{"formula": "AlBAs2", "sg": "R3m", "case": "(11-20) face, 12.8 Å film", "xc": "PET-OMAD-S (machine-learned potential)", "surface energy [J/m2]": 0.55}
{"formula": "HfSnO4", "sg": "Pmma", "xc": "AM05", "mean electron effective mass [m_e]": 0.83}
{"formula": "Sc2In3Al3N8", "sg": "Cm", "xc": "GGA-PBE", "calculated widest gap near the Fermi level [eV]": 1.614, "calculated gap between filled and empty levels [eV]": 1.614}
{"formula": "Y3C2Br", "sg": "P-3m1", "case": "(11-20) face, 7.2 Å film", "xc": "HSE", "ionization energy [eV]": 2.84}
{"formula": "rock-salt ZrN", "sg": "Fm-3m", "case": "(001) face, 6.8 Å film", "xc": "PET-OMAD-S (machine-learned potential)", "surface energy [J/m2]": 1.43}
{"formula": "NbWMo2S8", "sg": "Pmm2", "case": "neutral vacancy on the Mo sublattice (VMo) (site 1 of 2), 24-atom cell, from the pure elements", "xc": "rev-vdW-DF2", "remark": "doubtful: the cell, or its vacuum, may be too small for this result", "formation energy [eV]": 5.13}
{"formula": "In2GaN3", "sg": "Cmc21", "case": "(100) surface, 15.6 Å film", "xc": "PET-OMAD-S (machine-learned potential)", "surface energy [J/m2]": 1.54}
{"formula": "In3P2As", "sg": "Imm2", "xc": "PET-OMat-S (machine-learned potential)", "remark": "without LO-TO splitting", "highest zone-center phonon frequency [cm-1]": 309}
{"formula": "Zn2CdHgS4", "sg": "P-42m", "xc": "MACE-MPA-0 (machine-learned potential)", "shear modulus (Hill average) [GPa]": 22.82, "Young's modulus (Hill average) [GPa]": 60.61, "highest zone-centre vibration of the computed cell [cm⁻¹]": 284.8, "energy of mixing from CdHg3S4 and Zn3CdS4 in the P-43m structure [meV/atom]": 7.061, "Poisson's ratio (Hill average)": 0.328, "longitudinal speed of sound in a polycrystal [km/s]": 4.175}
{"formula": "InGaSe2", "sg": "R3m", "case": "isolated sheet, 1 layer", "xc": "PBE+D3(BJ)", "formation energy [eV/atom]": -0.44}
{"formula": "CaMn2O4", "sg": "Fddd", "case": "Ni substituting for Mn, 1 in 8", "xc": "WC", "net spin moment of the cell [μB]": 1, "largest spin moment on one atom [μB]": 3.561}
{"formula": "HfSn2Se6", "sg": "C2/m", "case": "neutral Cu at an interstitial site (Cu_{i}), 27-atom cell, from the pure elements", "xc": "PBE+D3(BJ)", "formation energy [eV]": 0.00}
{"formula": "PdSeS", "sg": "P21/c", "case": "Sb substituting for S, 1 in 8", "xc": "vdW-DF-cx", "calculated gap between filled and empty levels [eV]": 0.000}
{"formula": "Si5CGe4", "sg": "I-4m2", "case": "substitutional Ga impurity at the Si site (GaSi) (site 3 of 3), 20% Ga", "xc": "GGA-PBE", "remark": "doubtful", "density of states within about 0.4 eV of the Fermi level [states/eV per atom]": 0.169}
{"formula": "TiGaSb", "sg": "Fdd2", "case": "(100) face, 6.6 Å film", "xc": "GGA-PBEsol", "density of states within about 0.2 eV of the Fermi level [states/eV per atom]": 0.909}
{"formula": "Al4AsP3", "sg": "P-43m", "xc": "GGA-PBE", "highest zone-centre vibration of the computed cell [cm⁻¹]": 422.1, "energy of mixing from AlP and AlAs in the F-43m structure [meV/atom]": 6.295}